Relaxed structures from a DFT study of the ligand transfer F* + Hacac → acac* + HF, which hands acac to a top Sr atom (originally bonded to 7 F) on SrF2(111)

They can include metastable forms and reference structures, such as a clean host or a free molecule. Learned potentials proposed many of the starting structures, and made any amorphous part.

A slab (C5F54H8O2Sr27), relaxed in r2SCAN+rVV10 with the first 18 atoms held:
96
Lattice="12.2258 0 0 6.1129 10.5879 0 0 0 25" pbc="T T F"
F 2.039 3.528 6.001
F 6.114 3.528 6.001
F 10.19 3.528 6.001
F 4.077 7.057 6.001
F 8.152 7.057 6.001
F 12.227 7.057 6.001
F 6.114 10.587 6.001
F 10.19 10.587 6
F 14.265 10.586 6.001
Sr 4.076 2.352 6.808
Sr 8.152 2.352 6.809
Sr 12.227 2.352 6.809
Sr 6.114 5.881 6.809
Sr 10.189 5.881 6.808
Sr 14.265 5.881 6.809
Sr 8.152 9.41 6.808
Sr 12.227 9.41 6.808
Sr 16.302 9.41 6.809
F 6.114 1.175 7.648
F 8.151 4.705 7.645
F 10.189 8.234 7.648
F 2.038 1.176 7.662
F 10.19 1.174 7.654
F 4.076 4.704 7.655
F 12.228 4.704 7.655
F 6.115 8.234 7.653
F 14.265 8.234 7.651
F 4.074 2.35 9.288
F 8.153 2.35 9.281
F 12.228 2.35 9.289
F 6.11 5.883 9.285
F 10.192 5.88 9.283
F 14.265 5.88 9.285
F 8.151 9.414 9.288
F 12.227 9.41 9.28
F 16.305 9.409 9.285
Sr 6.115 1.172 10.12
Sr 10.194 1.172 10.133
Sr 4.068 4.7 10.135
Sr 8.152 4.704 10.109
Sr 12.234 4.701 10.138
Sr 6.113 8.24 10.13
Sr 10.192 8.234 10.12
Sr 14.265 8.233 10.126
Sr 2.034 1.181 10.153
F 0.003 -0.001 10.992
F 2.038 3.528 10.995
F 6.114 3.527 10.959
F 10.186 3.528 10.965
F 4.077 7.057 10.976
F 8.152 7.056 10.958
F 12.229 7.059 10.969
F 10.189 10.587 10.974
F 14.265 10.583 10.966
F 6.131 1.164 12.591
F 10.169 1.164 12.608
F 4.082 4.706 12.621
F 8.145 4.706 12.584
F 12.222 4.722 12.616
F 6.116 8.231 12.614
F 10.199 8.228 12.595
F 14.26 8.242 12.602
F 2.042 1.171 12.654
Sr 6.124 3.529 13.42
Sr 10.173 3.537 13.43
Sr 8.155 7.044 13.417
Sr 4.075 7.058 13.445
Sr 12.228 7.059 13.448
Sr 10.2 10.58 13.439
Sr 14.266 10.583 13.447
Sr 14.263 3.543 13.522
Sr 18.331 10.582 13.493
F 4.153 2.326 14.238
F 12.157 2.37 14.19
F 8.14 2.358 14.274
F 6.124 5.879 14.283
F 10.173 5.888 14.27
F 14.273 5.924 14.261
F 8.181 9.362 14.259
F 12.224 9.412 14.286
F 16.291 9.395 14.276
H 13.134 1.669 15.946
O 1.972 2.899 16.081
O 0.706 0.704 16.169
H 7.586 8.796 16.431
C 2.892 2.377 16.749
H 4.048 4.171 16.671
H 5.004 2.672 16.841
C 1.719 0.24 16.885
C 4.09 3.189 17.138
C 2.807 1.017 17.185
C 7.666 9.421 17.321
H 3.603 0.593 17.78
H 8.503 9.088 17.928
H 6.737 9.32 17.886
H 4.119 3.304 18.225

A slab (C5F54H8O2Sr27), relaxed in r2SCAN+rVV10 with the first 18 atoms held:
96
Lattice="12.2258 0 0 6.1129 10.5879 0 0 0 25" pbc="T T F"
F 2.039 3.528 6.001
F 6.114 3.528 6.001
F 10.19 3.528 6.001
F 4.077 7.057 6.001
F 8.152 7.057 6.001
F 12.227 7.057 6.001
F 6.114 10.587 6.001
F 10.19 10.587 6
F 14.265 10.586 6.001
Sr 4.076 2.352 6.808
Sr 8.152 2.352 6.809
Sr 12.227 2.352 6.809
Sr 6.114 5.881 6.809
Sr 10.189 5.881 6.808
Sr 14.265 5.881 6.809
Sr 8.152 9.41 6.808
Sr 12.227 9.41 6.808
Sr 16.302 9.41 6.809
F 6.114 8.234 7.648
F 10.19 8.233 7.648
F 14.265 8.233 7.645
F 2.039 1.175 7.65
F 6.114 1.176 7.655
F 10.19 1.176 7.653
F 4.077 4.704 7.655
F 8.152 4.704 7.662
F 12.226 4.705 7.653
F 4.077 2.353 9.285
F 8.152 2.353 9.288
F 12.226 2.354 9.283
F 6.117 5.879 9.288
F 10.186 5.878 9.288
F 14.266 5.878 9.285
F 8.152 9.41 9.28
F 12.227 9.412 9.282
F 16.303 9.412 9.281
Sr 2.039 1.176 10.125
Sr 6.114 1.182 10.137
Sr 10.191 1.18 10.132
Sr 4.084 4.699 10.135
Sr 12.222 4.701 10.129
Sr 6.116 8.235 10.121
Sr 10.187 8.235 10.121
Sr 14.266 8.234 10.11
Sr 8.149 4.698 10.152
F 0.004 0 10.965
F 4.073 -0.001 10.969
F 2.038 3.528 10.974
F 6.115 3.528 10.992
F 10.189 3.529 10.991
F 4.077 7.058 10.961
F 8.152 7.057 10.975
F 12.228 7.058 10.958
F 14.266 10.584 10.966
F 2.031 1.167 12.601
F 6.1 1.162 12.614
F 10.211 1.163 12.606
F 4.071 4.709 12.62
F 12.228 4.71 12.613
F 10.19 8.243 12.596
F 14.266 8.227 12.585
F 6.116 8.254 12.593
F 8.155 4.709 12.653
Sr 0.004 0.001 13.447
Sr 4.073 -0.001 13.447
Sr 2.036 3.527 13.443
Sr 8.151 7.069 13.442
Sr 12.238 7.067 13.417
Sr 16.297 7.067 13.423
Sr 14.266 10.57 13.431
Sr 6.102 3.515 13.516
Sr 10.198 3.523 13.491
F 8.173 2.28 14.187
F 6.096 5.956 14.24
F 4.032 2.337 14.257
F 12.245 2.351 14.277
F 10.216 5.931 14.26
F 14.263 5.889 14.286
F 8.152 9.406 14.29
F 12.229 9.395 14.266
F 16.302 9.398 14.273
H 8.278 3.481 15.953
O 6.683 3.769 16.077
O 9.213 3.795 16.178
H 10.943 5.789 16.429
H 4.548 5.028 16.507
C 6.661 4.839 16.728
C 9.096 4.912 16.88
H 5.378 6.536 16.996
C 5.349 5.452 17.109
C 7.872 5.462 17.161
C 10.388 5.488 17.32
H 7.83 6.372 17.744
H 10.975 4.728 17.839
H 10.242 6.35 17.967
H 5.149 5.235 18.163

A slab (C5F54H8O2Sr27), relaxed in r2SCAN+rVV10 with the first 18 atoms held:
96
Lattice="12.2258 0 0 6.1129 10.5879 0 0 0 25" pbc="T T F"
F 2.039 3.528 6.001
F 6.114 3.528 6.001
F 10.19 3.528 6.001
F 4.077 7.057 6.001
F 8.152 7.057 6.001
F 12.227 7.057 6.001
F 6.114 10.587 6.001
F 10.19 10.587 6
F 14.265 10.586 6.001
Sr 4.076 2.352 6.808
Sr 8.152 2.352 6.809
Sr 12.227 2.352 6.809
Sr 6.114 5.881 6.809
Sr 10.189 5.881 6.808
Sr 14.265 5.881 6.809
Sr 8.152 9.41 6.808
Sr 12.227 9.41 6.808
Sr 16.302 9.41 6.809
F 6.114 1.175 7.648
F 4.077 4.705 7.645
F 14.265 8.234 7.648
F 2.038 1.175 7.652
F 10.19 1.176 7.661
F 8.152 4.704 7.655
F 12.226 4.704 7.654
F 6.113 8.234 7.653
F 10.189 8.234 7.65
F 8.154 2.35 9.287
F 4.075 2.35 9.281
F 12.226 2.35 9.289
F 6.118 5.882 9.285
F 10.188 5.881 9.284
F 14.262 5.88 9.282
F 8.148 9.41 9.284
F 12.228 9.41 9.28
F 16.303 9.414 9.289
Sr 2.034 1.171 10.133
Sr 6.113 1.173 10.121
Sr 4.077 4.704 10.11
Sr 8.159 4.701 10.135
Sr 12.22 4.702 10.136
Sr 6.115 8.24 10.131
Sr 10.189 8.234 10.125
Sr 14.262 8.235 10.121
Sr 10.194 1.181 10.153
F 8.153 -0.001 10.974
F 2.042 3.529 10.964
F 6.114 3.527 10.96
F 10.189 3.528 10.992
F 4.076 7.056 10.959
F 8.151 7.058 10.974
F 12.225 7.061 10.969
F 6.113 10.587 10.994
F 10.189 10.584 10.964
F 2.059 1.164 12.606
F 6.096 1.163 12.592
F 4.084 4.707 12.584
F 8.146 4.708 12.621
F 12.23 4.724 12.613
F 6.111 8.231 12.615
F 10.192 8.244 12.6
F 14.256 8.228 12.596
F 10.188 1.172 12.655
Sr 2.055 3.536 13.428
Sr 6.103 3.527 13.423
Sr 4.072 7.043 13.418
Sr 8.151 7.061 13.443
Sr 12.223 7.06 13.447
Sr 10.188 10.585 13.445
Sr 14.254 10.579 13.442
Sr 10.195 3.545 13.517
Sr 6.123 10.584 13.494
F 8.076 2.326 14.235
F 12.299 2.372 14.191
F 4.086 2.358 14.272
F 6.107 5.877 14.289
F 10.18 5.925 14.258
F 14.279 5.887 14.265
F 8.163 9.398 14.276
F 12.228 9.411 14.284
F 16.272 9.362 14.259
H 11.299 1.679 15.95
O 10.248 2.904 16.076
O 11.504 0.713 16.171
H 16.863 8.799 16.43
H 8.074 4.101 16.489
C 9.31 2.379 16.72
C 10.481 0.244 16.869
H 7.197 2.626 16.993
C 9.384 1.017 17.148
C 8.117 3.201 17.099
C 16.762 9.429 17.315
H 8.575 0.591 17.725
H 15.916 9.094 17.909
H 5.456 9.338 17.897
H 8.206 3.494 18.149

A slab (C5F53H7O2Sr27), relaxed in r2SCAN+rVV10 with the first 18 atoms held:
94
Lattice="12.2258 0 0 6.1129 10.5879 0 0 0 25" pbc="T T F"
F 2.039 3.528 6.001
F 6.114 3.528 6.001
F 10.19 3.528 6.001
F 4.077 7.057 6.001
F 8.152 7.057 6.001
F 12.227 7.057 6.001
F 6.114 10.587 6.001
F 10.19 10.587 6
F 14.265 10.586 6.001
Sr 4.076 2.352 6.808
Sr 8.152 2.352 6.809
Sr 12.227 2.352 6.809
Sr 6.114 5.881 6.809
Sr 10.189 5.881 6.808
Sr 14.265 5.881 6.809
Sr 8.152 9.41 6.808
Sr 12.227 9.41 6.808
Sr 16.302 9.41 6.809
F 8.154 4.706 7.647
F 6.116 8.234 7.649
F 14.265 8.232 7.632
F 2.04 1.177 7.655
F 6.111 1.177 7.655
F 10.19 1.178 7.651
F 4.078 4.701 7.658
F 12.224 4.704 7.659
F 10.188 8.231 7.657
F 4.074 2.35 9.297
F 8.15 2.356 9.282
F 12.23 2.353 9.285
F 6.117 5.879 9.284
F 10.186 5.879 9.289
F 14.265 5.868 9.285
F 8.155 9.414 9.281
F 12.22 9.412 9.283
F 16.309 9.414 9.276
Sr 2.038 1.177 10.133
Sr 6.112 1.186 10.14
Sr 10.194 1.187 10.132
Sr 4.087 4.694 10.146
Sr 8.154 4.706 10.13
Sr 12.21 4.693 10.143
Sr 6.121 8.236 10.124
Sr 10.178 8.226 10.137
Sr 14.271 8.231 10.08
F 4.081 7.057 10.946
F 12.235 7.059 10.939
F 14.267 10.58 10.936
F 0.01 0.001 10.97
F 6.135 3.537 11.011
F 10.183 3.52 11.004
F 14.246 3.535 10.996
F 8.143 7.073 10.992
F 10.178 10.563 10.986
F 14.281 8.222 12.543
F 2.04 1.181 12.618
F 6.086 1.162 12.598
F 10.219 1.167 12.6
F 4.073 4.691 12.618
F 12.155 4.73 12.649
F 8.21 4.766 12.572
F 6.121 8.252 12.601
F 10.184 8.153 12.654
Sr 4.075 0.005 13.447
Sr 12.306 7.08 13.382
Sr 16.288 7.066 13.406
Sr 14.273 10.545 13.387
Sr 12.225 0.007 13.451
Sr 10.114 3.507 13.545
Sr 14.261 3.528 13.463
Sr 6.186 3.552 13.538
Sr 8.093 7.049 13.501
F 8.155 2.185 14.124
F 6.012 5.967 14.229
F 12.237 9.405 14.241
F 16.298 9.396 14.249
F 4.082 2.354 14.289
F 12.216 2.358 14.286
F 14.27 5.892 14.266
F 8.157 9.408 14.271
O 10.422 5.982 14.737
O 8.105 4.54 15.273
C 10.242 6.381 15.947
H 11.488 8.139 15.972
C 8.082 5.206 16.332
H 12.282 6.655 16.502
C 11.343 7.218 16.547
H 6.014 5.42 16.705
C 9.113 6.107 16.713
C 6.89 5.044 17.239
H 6.727 3.981 17.43
H 11.149 7.484 17.583
H 9.048 6.566 17.69
H 6.991 5.575 18.184

A slab (C5F54H8O2Sr27), relaxed in r2SCAN+rVV10 with the first 18 atoms held:
96
Lattice="12.2258 0 0 6.1129 10.5879 0 0 0 27.5" pbc="T T F"
F 2.039 3.528 6.001
F 6.114 3.528 6.001
F 10.19 3.528 6
F 4.077 7.057 6.001
F 8.152 7.057 6.001
F 12.227 7.057 6.001
F 6.114 10.587 6.001
F 10.19 10.587 6
F 14.265 10.586 6.001
Sr 4.076 2.352 6.808
Sr 8.152 2.352 6.808
Sr 12.227 2.352 6.808
Sr 6.114 5.881 6.809
Sr 10.189 5.881 6.808
Sr 14.265 5.881 6.808
Sr 8.152 9.41 6.808
Sr 12.227 9.41 6.808
Sr 16.302 9.41 6.809
F 2.039 1.175 7.648
F 4.076 4.705 7.645
F 6.113 8.234 7.649
F 10.19 8.234 7.65
F 6.115 1.175 7.652
F 10.189 1.176 7.662
F 8.153 4.704 7.655
F 12.227 4.704 7.655
F 14.266 8.234 7.652
F 12.224 2.35 9.288
F 4.078 2.35 9.281
F 8.153 2.351 9.289
F 6.117 5.88 9.283
F 10.19 5.88 9.285
F 14.261 5.882 9.285
F 8.151 9.41 9.28
F 12.23 9.41 9.284
F 16.302 9.415 9.288
Sr 2.039 1.173 10.121
Sr 6.119 1.172 10.132
Sr 4.076 4.704 10.109
Sr 8.16 4.701 10.138
Sr 12.219 4.7 10.135
Sr 6.116 8.234 10.121
Sr 10.189 8.234 10.124
Sr 14.264 8.24 10.129
Sr 10.185 1.182 10.154
F 8.152 -0.001 10.992
F 2.039 3.527 10.96
F 6.111 3.529 10.964
F 10.19 3.527 10.995
F 4.077 7.056 10.959
F 8.154 7.06 10.969
F 12.227 7.058 10.972
F 6.113 10.586 10.975
F 10.19 10.583 10.964
F 2.056 1.163 12.591
F 6.094 1.164 12.606
F 4.069 4.707 12.583
F 8.149 4.722 12.614
F 12.232 4.706 12.621
F 6.121 8.228 12.597
F 10.185 8.244 12.599
F 14.267 8.232 12.613
F 10.192 1.171 12.656
Sr 2.049 3.528 13.421
Sr 6.097 3.536 13.427
Sr 4.079 7.043 13.418
Sr 8.154 7.058 13.447
Sr 12.226 7.062 13.441
Sr 6.124 10.579 13.443
Sr 10.19 10.585 13.445
Sr 10.188 3.544 13.525
Sr 14.255 10.584 13.493
F 12.308 2.324 14.242
F 8.082 2.373 14.193
F 4.065 2.358 14.274
F 6.1 5.886 14.263
F 10.198 5.926 14.26
F 14.272 5.879 14.282
F 8.151 9.411 14.283
F 12.215 9.396 14.276
F 16.33 9.362 14.265
H 9.062 1.673 15.945
O 10.137 2.894 16.081
O 8.849 0.711 16.17
H 15.73 8.793 16.443
H 12.271 4.107 16.607
C 11.053 2.362 16.75
C 9.855 0.239 16.89
H 13.169 2.598 16.934
C 12.258 3.16 17.141
C 10.952 1.004 17.188
C 15.786 9.424 17.331
H 11.744 0.573 17.784
H 14.842 9.329 17.871
H 16.608 9.094 17.962
H 12.229 3.353 18.217

A slab (C5F54H8O2Sr27), relaxed in r2SCAN+rVV10 with the first 18 atoms held:
96
Lattice="12.2258 0 0 6.1129 10.5879 0 0 0 27.5" pbc="T T F"
F 2.039 3.528 6.001
F 6.114 3.528 6.001
F 10.19 3.528 6
F 4.077 7.057 6.001
F 8.152 7.057 6.001
F 12.227 7.057 6.001
F 6.114 10.587 6.001
F 10.19 10.587 6
F 14.265 10.586 6.001
Sr 4.076 2.352 6.808
Sr 8.152 2.352 6.808
Sr 12.227 2.352 6.808
Sr 6.114 5.881 6.809
Sr 10.189 5.881 6.808
Sr 14.265 5.881 6.808
Sr 8.152 9.41 6.808
Sr 12.227 9.41 6.808
Sr 16.302 9.41 6.809
F 6.114 8.234 7.649
F 10.19 8.234 7.649
F 14.265 8.233 7.645
F 2.038 1.175 7.65
F 6.114 1.175 7.654
F 10.189 1.176 7.654
F 4.077 4.705 7.654
F 8.152 4.704 7.661
F 12.226 4.705 7.653
F 4.076 2.352 9.284
F 8.153 2.352 9.288
F 12.225 2.354 9.283
F 6.116 5.88 9.287
F 10.186 5.879 9.288
F 14.264 5.878 9.285
F 8.152 9.409 9.281
F 12.226 9.412 9.282
F 16.302 9.412 9.282
Sr 2.038 1.176 10.125
Sr 6.113 1.181 10.135
Sr 10.19 1.181 10.134
Sr 4.082 4.7 10.135
Sr 12.221 4.701 10.13
Sr 6.116 8.236 10.122
Sr 10.187 8.235 10.121
Sr 14.265 8.233 10.111
Sr 8.149 4.697 10.151
F 0.002 0 10.965
F 2.036 3.528 10.973
F 6.114 3.527 10.988
F 10.189 3.529 10.994
F 4.077 7.058 10.961
F 8.152 7.057 10.974
F 12.227 7.058 10.959
F 10.186 10.586 10.97
F 14.265 10.583 10.967
F 2.03 1.166 12.6
F 6.1 1.16 12.613
F 10.208 1.164 12.608
F 4.07 4.707 12.619
F 12.227 4.71 12.615
F 10.191 8.242 12.596
F 14.266 8.226 12.587
F 6.115 8.254 12.594
F 8.155 4.708 12.652
Sr 0.002 0.001 13.447
Sr 14.26 3.526 13.442
Sr 8.152 7.069 13.441
Sr 12.238 7.067 13.419
Sr 16.298 7.065 13.425
Sr 10.185 10.586 13.448
Sr 14.266 10.569 13.433
Sr 6.1 3.511 13.508
Sr 10.195 3.524 13.496
F 8.172 2.282 14.188
F 6.099 5.953 14.23
F 4.03 2.337 14.253
F 12.243 2.35 14.276
F 10.215 5.931 14.266
F 14.265 5.887 14.288
F 8.151 9.406 14.286
F 12.228 9.395 14.267
F 16.303 9.397 14.277
H 8.238 3.484 15.957
O 6.644 3.75 16.064
O 9.168 3.808 16.191
H 4.5 5.023 16.4
H 10.884 5.794 16.458
C 6.6 4.826 16.705
C 9.031 4.923 16.892
C 5.273 5.431 17.048
H 5.305 6.518 16.972
C 7.798 5.46 17.159
C 10.312 5.513 17.344
H 7.739 6.372 17.736
H 10.891 4.767 17.893
H 10.151 6.387 17.969
H 5.025 5.178 18.083

A slab (C5F54H8O2Sr27), relaxed in r2SCAN+rVV10 with the first 18 atoms held:
96
Lattice="12.2258 0 0 6.1129 10.5879 0 0 0 27.5" pbc="T T F"
F 2.039 3.528 6.001
F 6.114 3.528 6.001
F 10.19 3.528 6
F 4.077 7.057 6.001
F 8.152 7.057 6.001
F 12.227 7.057 6.001
F 6.114 10.587 6.001
F 10.19 10.587 6
F 14.265 10.586 6.001
Sr 4.076 2.352 6.808
Sr 8.152 2.352 6.808
Sr 12.227 2.352 6.808
Sr 6.114 5.881 6.809
Sr 10.189 5.881 6.808
Sr 14.265 5.881 6.808
Sr 8.152 9.41 6.808
Sr 12.227 9.41 6.808
Sr 16.302 9.41 6.809
F 2.039 1.175 7.648
F 4.076 4.705 7.649
F 6.113 8.234 7.645
F 6.114 1.175 7.651
F 10.19 1.176 7.655
F 8.152 4.704 7.654
F 12.226 4.705 7.661
F 10.19 8.234 7.652
F 14.265 8.233 7.653
F 4.076 2.353 9.281
F 8.153 2.351 9.284
F 12.227 2.355 9.288
F 6.115 5.88 9.283
F 10.19 5.881 9.288
F 14.261 5.88 9.288
F 8.153 9.41 9.281
F 12.229 9.408 9.284
F 16.299 9.413 9.285
Sr 2.041 1.177 10.122
Sr 6.115 1.175 10.126
Sr 10.189 1.184 10.135
Sr 4.076 4.702 10.121
Sr 8.157 4.7 10.136
Sr 6.115 8.235 10.11
Sr 10.194 8.233 10.132
Sr 14.259 8.231 10.13
Sr 12.22 4.706 10.152
F 0.002 -0.001 10.961
F 4.079 0.001 10.965
F 2.038 3.529 10.976
F 6.112 3.525 10.97
F 10.189 3.529 10.989
F 4.078 7.058 10.959
F 8.149 7.06 10.965
F 12.227 7.057 10.991
F 14.264 10.586 10.975
F 2.057 1.167 12.593
F 6.103 1.173 12.601
F 10.19 1.168 12.621
F 4.085 4.701 12.597
F 8.131 4.699 12.613
F 6.108 8.24 12.586
F 14.269 8.232 12.614
F 10.189 8.259 12.606
F 12.231 4.706 12.652
Sr 4.079 -0.001 13.447
Sr 2.048 3.524 13.444
Sr 6.113 3.524 13.448
Sr 4.09 7.062 13.418
Sr 8.137 7.068 13.431
Sr 6.12 10.578 13.423
Sr 14.262 10.584 13.445
Sr 10.169 3.526 13.512
Sr 12.225 7.068 13.49
F 12.282 2.302 14.236
F 10.137 5.935 14.182
F 8.118 2.32 14.257
F 4.073 2.353 14.289
F 6.103 5.889 14.267
F 14.32 5.88 14.262
F 8.142 9.418 14.274
F 12.234 9.427 14.278
F 16.308 9.405 14.288
H 11.221 5.426 15.943
O 10.668 3.909 16.065
O 11.962 6.077 16.17
H 14.482 6.694 16.447
H 10.688 1.428 16.468
C 11.585 3.347 16.708
C 12.871 5.414 16.866
H 12.403 1.381 16.976
C 11.452 1.902 17.081
C 12.735 4.077 17.14
C 14.008 6.248 17.323
H 13.503 3.579 17.715
H 14.736 5.662 17.878
H 13.634 7.06 17.95
H 11.15 1.833 18.131

A slab (C5F53H7O2Sr27), relaxed in r2SCAN+rVV10 with the first 18 atoms held:
94
Lattice="12.2258 0 0 6.1129 10.5879 0 0 0 27.5" pbc="T T F"
F 2.039 3.528 6.001
F 6.114 3.528 6.001
F 10.19 3.528 6
F 4.077 7.057 6.001
F 8.152 7.057 6.001
F 12.227 7.057 6.001
F 6.114 10.587 6.001
F 10.19 10.587 6
F 14.265 10.586 6.001
Sr 4.076 2.352 6.808
Sr 8.152 2.352 6.808
Sr 12.227 2.352 6.808
Sr 6.114 5.881 6.809
Sr 10.189 5.881 6.808
Sr 14.265 5.881 6.808
Sr 8.152 9.41 6.808
Sr 12.227 9.41 6.808
Sr 16.302 9.41 6.809
F 6.115 1.174 7.649
F 10.189 1.173 7.647
F 4.077 4.705 7.633
F 2.038 1.173 7.652
F 8.155 4.705 7.659
F 12.224 4.706 7.655
F 6.113 8.237 7.659
F 10.189 8.232 7.656
F 14.266 8.236 7.658
F 4.076 2.343 9.276
F 8.155 2.35 9.284
F 12.222 2.351 9.283
F 6.125 5.887 9.285
F 10.19 5.884 9.297
F 14.259 5.886 9.284
F 8.152 9.407 9.285
F 12.225 9.406 9.282
F 16.302 9.414 9.289
Sr 2.031 1.166 10.133
Sr 6.115 1.168 10.125
Sr 10.189 1.173 10.128
Sr 4.081 4.698 10.08
Sr 8.165 4.7 10.147
Sr 12.216 4.701 10.141
Sr 10.188 8.234 10.134
Sr 14.265 8.248 10.138
Sr 6.116 8.253 10.142
F 2.045 3.528 10.938
F 6.117 3.524 10.948
F 4.078 7.048 10.937
F 0.005 0.007 11.003
F 8.134 -0.001 10.992
F 10.191 3.507 11.012
F 8.137 7.07 10.997
F 12.242 7.078 10.989
F 10.191 10.578 10.972
F 4.092 4.692 12.544
F 10.166 1.096 12.569
F 2.058 1.154 12.602
F 6.103 1.16 12.602
F 8.16 4.713 12.619
F 12.224 4.733 12.601
F 10.185 8.23 12.62
F 6.056 8.281 12.646
F 14.333 8.279 12.654
Sr 2.076 3.54 13.391
Sr 6.098 3.535 13.41
Sr 4.095 6.973 13.377
Sr 12.222 7.055 13.45
Sr 8.134 0.055 13.502
Sr 12.207 0.071 13.543
Sr 10.202 3.453 13.539
Sr 8.149 7.06 13.463
Sr 10.182 10.584 13.452
F 12.369 2.429 14.134
F 8.023 2.397 14.234
F 14.275 5.876 14.245
F 4.084 2.361 14.251
F 6.105 5.87 14.267
F 10.19 5.873 14.288
F 8.14 9.415 14.285
F 12.233 9.408 14.27
O 16.342 9.147 14.734
O 10.296 1.28 15.264
H 15.044 7.139 16.008
C 15.946 9.093 15.957
C 9.75 0.961 16.344
H 4.525 7.182 16.456
C 15.799 7.716 16.553
H 8.51 2.622 16.742
C 15.637 10.203 16.739
C 9.302 2.072 17.258
H 10.132 2.764 17.415
H 15.522 7.742 17.604
H 15.242 10.024 17.729
H 8.93 1.72 18.218

A slab (C5F54H8O2Sr27), relaxed in r2SCAN+rVV10 with the first 18 atoms held:
96
Lattice="12.2258 0 0 6.1129 10.5879 0 0 0 27.5" pbc="T T F"
F 2.039 3.528 6.001
F 6.114 3.528 6.001
F 10.19 3.528 6
F 4.077 7.057 6.001
F 8.152 7.057 6.001
F 12.227 7.057 6.001
F 6.114 10.587 6.001
F 10.19 10.587 6
F 14.265 10.586 6.001
Sr 4.076 2.352 6.808
Sr 8.152 2.352 6.808
Sr 12.227 2.352 6.808
Sr 6.114 5.881 6.809
Sr 10.189 5.881 6.808
Sr 14.265 5.881 6.808
Sr 8.152 9.41 6.808
Sr 12.227 9.41 6.808
Sr 16.302 9.41 6.809
F 2.039 1.175 7.648
F 4.076 4.705 7.645
F 6.113 8.234 7.649
F 6.114 1.174 7.653
F 10.189 1.176 7.662
F 8.152 4.704 7.654
F 12.227 4.704 7.655
F 10.19 8.234 7.65
F 14.266 8.234 7.653
F 4.077 2.35 9.281
F 8.153 2.35 9.288
F 12.224 2.35 9.288
F 6.116 5.88 9.282
F 10.19 5.88 9.285
F 14.261 5.883 9.285
F 8.151 9.41 9.28
F 12.23 9.41 9.284
F 16.302 9.414 9.288
Sr 2.039 1.173 10.12
Sr 6.118 1.171 10.133
Sr 4.076 4.704 10.11
Sr 8.158 4.702 10.136
Sr 12.219 4.701 10.135
Sr 6.116 8.235 10.121
Sr 10.19 8.234 10.126
Sr 14.264 8.24 10.13
Sr 10.185 1.181 10.152
F 0.001 -0.001 10.974
F 2.039 3.527 10.96
F 6.111 3.529 10.964
F 10.189 3.528 10.992
F 4.077 7.056 10.96
F 8.154 7.06 10.968
F 12.227 7.057 10.975
F 10.188 10.583 10.965
F 14.266 10.587 10.993
F 2.055 1.164 12.593
F 6.093 1.163 12.607
F 4.069 4.707 12.585
F 8.147 4.724 12.613
F 12.232 4.706 12.621
F 6.123 8.229 12.596
F 10.186 8.243 12.601
F 14.267 8.23 12.614
F 10.192 1.172 12.654
Sr 2.048 3.529 13.421
Sr 6.097 3.536 13.429
Sr 4.081 7.044 13.419
Sr 8.154 7.06 13.447
Sr 12.226 7.059 13.445
Sr 6.124 10.581 13.441
Sr 10.19 10.583 13.447
Sr 10.185 3.545 13.518
Sr 14.255 10.582 13.493
F 12.302 2.327 14.24
F 8.079 2.371 14.186
F 4.065 2.357 14.275
F 6.1 5.886 14.266
F 10.197 5.925 14.26
F 14.273 5.879 14.284
F 8.148 9.411 14.289
F 12.214 9.395 14.278
F 16.332 9.362 14.262
H 9.053 1.677 15.938
O 10.107 2.912 16.071
O 8.855 0.712 16.165
H 15.745 8.809 16.442
H 12.195 4.183 16.622
C 11.031 2.398 16.742
C 9.868 0.256 16.886
H 13.143 2.688 16.867
C 12.224 3.218 17.124
C 10.951 1.04 17.185
C 15.82 9.44 17.33
H 11.749 0.623 17.783
H 16.657 9.114 17.941
H 14.889 9.337 17.892
H 12.23 3.372 18.207
